PBE0-D3(BJ)//ωB97X-D3(BJ) run on bimolecular metathesis of gaseous SiH2(CH2CH3)(N(CH3)2) and Zn(C2H5)2 to gaseous SiH(CH2CH3)2(N(CH3)2) and ZnH(C2H5) (remark: not checked against measurements) finished: reaction enthalpy at 298 K = -30.4 kJ/mol
PW6B95-D3(BJ)//ωB97X-D3(BJ) run on the gas-phase protolysis Ga(C2H5)3 + HBr → Ga(C2H5)2Br + C2H6 finished: reaction enthalpy at 298 K = -177.5 kJ/mol
r2SCAN-D4//ωB97X-D3(BJ) run on gas-phase reaction of Cp2WH2 with TiCl4 to give Cp2W(H)Cl and TiHCl3 (remark: not checked against measurements) finished: reaction enthalpy at 298 K = 119.7 kJ/mol
r2SCAN-D4//ωB97X-D3(BJ) run on gas-phase reaction MoO2Br2 + Si(NH2)3 → MoOBr2 + Si(O)(NH2)3, second reactant: a molecular model of a K centre, which is a threefold Si with an unpaired electron; surface modeled: silicon nitride (remark: not checked against measurements; the pair has a much lower bound form, so the molecule may stay on the site instead) finished: reaction enthalpy at 298 K = 112.5 kJ/mol
ωB97M-V//ωB97X-D3(BJ) run on gas-phase protolysis NbCp(CO)4 + HI → NbI(CO)4 + CpH (remark: this method missed its lab check on transition metals' reaction enthalpies) finished: reaction enthalpy at 298 K = 104.6 kJ/mol, Gibbs energy of reaction at 100 °C and 1 bar = 95.0 kJ/mol, Gibbs energy of reaction at 200 °C and 1 bar = 92.5 kJ/mol, Gibbs energy of reaction at 300 °C and 1 bar = 90.0 kJ/mol, Gibbs energy of reaction at 400 °C and 1 bar = 87.7 kJ/mol
ωB97M-V//ωB97X-D3(BJ) run on vapor-phase conversion of AlHF2 and SiH4 into AlH2F and SiH3F by exchange of ligands (remark: not checked against measurements) finished: reaction enthalpy at 298 K = 60.4 kJ/mol, Gibbs energy of reaction at 100 °C and 1 bar = 56.5 kJ/mol, Gibbs energy of reaction at 200 °C and 1 bar = 55.5 kJ/mol, Gibbs energy of reaction at 300 °C and 1 bar = 54.6 kJ/mol, Gibbs energy of reaction at 400 °C and 1 bar = 53.6 kJ/mol
r2SCAN-D4//ωB97X-D3(BJ) run on the gas-phase protolysis Sc(acac)3 + CH3OH → Sc(CH3O)(acac)2 + Hacac, Hacac: acetylacetone (enol), acac: acetylacetonate (remark: the same calculation in ωB97M-V missed its lab check on transition metals' reaction enthalpies) finished: reaction enthalpy at 298 K = 68.9 kJ/mol
r2SCAN-D4//ωB97X-D3(BJ) run on gas-phase protolysis SiH3N(CH3)2 + (CH3)2NNH2 → SiH2(N(CH3)2)(NHN(CH3)2) + H2 finished: reaction enthalpy at 298 K = -64.6 kJ/mol
CCSD(T)//ωB97X-D3(BJ) run on vapor-phase conversion of SnH3(CH3) and BH3 into SnH4 and BH2CH3 by exchange of ligands (remark: not checked against measurements) finished: reaction enthalpy at 298 K = -25.4 kJ/mol
CCSD(T)//ωB97X-D3(BJ) run on gas-phase reaction of Al(CH3CH(CH3)O)(CH3O)(CH3) with CH3OH to form Al(CH3CH(CH3)O)(CH3O)2 and CH4 finished: reaction enthalpy at 298 K = -131.6 kJ/mol
PW6B95-D3(BJ)//ωB97X-D3(BJ) (ωB97X-V for some structures) run on gas-phase oxidative addition Ru(PhEt) + PH3 → RuH(PhEt)(PH2), PhEt: ethylbenzene (remark: the same calculation in ωB97M-V missed its lab check on transition metals' reaction enthalpies) finished: reaction enthalpy at 298 K = -214.9 kJ/mol
PBE0-D3(BJ)//ωB97X-D3(BJ) run on vapor-phase conversion of AlH(C2H5)(CH3) and Zn(C2H5)2 into AlH(C2H5)2 and Zn(C2H5)(CH3) by exchange of ligands (remark: not checked against measurements) finished: reaction enthalpy at 298 K = -2.3 kJ/mol
r2SCAN-D4//ωB97X-D3(BJ) run on vapor-phase conversion of SnH2Cl2 and SiH4 into SnH3Cl and SiH3Cl by exchange of ligands (remark: not checked against measurements) finished: reaction enthalpy at 298 K = -1.3 kJ/mol
PBE0-D3(BJ)//ωB97X-D3(BJ) run on the gas-phase protolysis MnCp2 + HCl → MnCpCl + CpH (remark: the same calculation in ωB97M-V missed its lab check on transition metals' reaction enthalpies; a ground state's spin is unsure) finished: reaction enthalpy at 298 K = -54.3 kJ/mol
r2SCAN-D4//ωB97X-D3(BJ) run on protolytic elimination of CH4 from In(CH3)(NH2)2 + NH3 to form In(NH2)3 in the gas phase finished: reaction enthalpy at 298 K = -23.8 kJ/mol
PW6B95-D3(BJ)//ωB97X-D3(BJ) run on gas-phase abstraction Si(CH3)3(N(CH3)2) + NH2 → Si(CH2)(CH3)2(N(CH3)2) + NH3 finished: reaction enthalpy at 298 K = -24.3 kJ/mol
r2SCAN-D4//ωB97X-D3(BJ) run on vapor-phase conversion of MoBr4 and SiCl4 into MoBr3Cl and SiBrCl3 by exchange of ligands (remark: not checked against measurements) finished: reaction enthalpy at 298 K = 14.1 kJ/mol
r2SCAN-D4//ωB97X-D3(BJ) run on vapor-phase conversion of Pt(CH3)2 into PtH(SiCl3)(CH3)2 via SiHCl3 oxidative addition (remark: the same calculation in ωB97M-V missed its lab check on transition metals' reaction enthalpies; a species has a lower, rearranged form; the bond is only partly broken in the product) finished: reaction enthalpy at 298 K = -110.5 kJ/mol
PBE0-D3(BJ)//ωB97X-D3(BJ) run on gas-phase ligand exchange MoCp(CO)2(NO) + Al(CH3)3 → Mo(CH3)(CO)2(NO) + Al(CH3)2Cp (remark: not checked against measurements) finished: reaction enthalpy at 298 K = 223.7 kJ/mol
CCSD(T)//ωB97X-D3(BJ) run on protolytic elimination of HF from Hf(NH2)F3 + NH3 to form Hf(NH2)2F2 in the gas phase (remark: the same calculation in ωB97M-V missed its lab check on transition metals' reaction enthalpies) finished: reaction enthalpy at 298 K = 107.3 kJ/mol
ωB97M-V//ωB97X-D3(BJ) run on the gas-phase ligand exchange In(CH3)3 + SnCl4 → In(CH3)2Cl + Sn(CH3)Cl3 (remark: not checked against measurements) finished: reaction enthalpy at 298 K = -94.7 kJ/mol, Gibbs energy of reaction at 100 °C and 1 bar = -97.2 kJ/mol, Gibbs energy of reaction at 200 °C and 1 bar = -97.9 kJ/mol, Gibbs energy of reaction at 300 °C and 1 bar = -98.6 kJ/mol, Gibbs energy of reaction at 400 °C and 1 bar = -99.2 kJ/mol
CCSD(T)//ωB97X-D3(BJ) run on GeCl4 + GeH3 → GeCl3 + GeH3Cl (abstraction, gas phase) finished: reaction enthalpy at 298 K = -18.5 kJ/mol
PW6B95-D3(BJ)//ωB97X-D3(BJ) run on gas-phase ligand exchange Pt(CH3)3Cp + Si2H6 → PtH(CH3)2Cp + CH3SiH2SiH3 (remark: not checked against measurements) finished: reaction enthalpy at 298 K = -51.7 kJ/mol
CCSD(T)//ωB97X-D3(BJ) run on the gas-phase protolysis B(CH3)3 + HI → BI(CH3)2 + CH4 finished: reaction enthalpy at 298 K = -75.1 kJ/mol